DFT (r2SCAN) gives an In atom (bonded to 6 O; 3.39 Å from the defect) at an O vacancy (charge +2; the missing O was bonded to 2 In, 1 Ga and 1 Zn; nearest metals Ga at 2.1 Å, In at 2.4 Å, Zn at 2.6 Å, In at 2.8 Å and Zn at 3.2 Å) in glassy InGaZnO4 (remark: such values missed their lab check, which had only other elements; a learned potential made the glass; includes a lasting rearrangement of the glass) a ¹¹⁵In quadrupolar coupling constant C_Q of 232 MHz and an asymmetry ηQ of the quadrupole coupling tensor of 0.37.